DFT results

crystal & symmetry & system & functional & remark & result \\
\hline
InKTe$_{2}$ & I4/mcm & - & GLLB-SC & - & m$_{e}$* 0.28 m0 \\
SrC$_{2}$N$_{2}$Te$_{2}$ & C2/c & - & PBEsol & doubtful & m$_{e}$* 1.44 m0 \\
Al$_{4}$C$_{2}$Sn & R3m & - & r2SCAN & - & density of states within about 0.2 eV of the Fermi energy 0.215 states/eV per atom \\
NbBGe$_{2}$ & P3m1 & on the lattice of VBGe2 & PET-OMat-S (machine-learned potential) & without LO-TO splitting & highest phonon wavenumber at q = 0 (without LO–TO splitting) 363 cm⁻¹ \\
BAlAsSb & R3m & - & PBEsol & - & reciprocal of the direction-averaged inverse hole effective mass 0.214 m0 \\
Mo$_{2}$VHfN$_{4}$ & Pmm2 & - & WC & doubtful: it includes the strain energy of another functional's geometry & E$_{form}$ -0.99 eV/atom \\
W$_{2}$SeTe$_{3}$ & P$\bar{6}$m2 & P3m1 order with 0% unlike pairs & rev-vdW-DF2 & - & E$_{form}$ -0.15 eV/atom \\
CaFCl & F-43m & - & LDA & - & computed bandgap energy 6.03 eV \\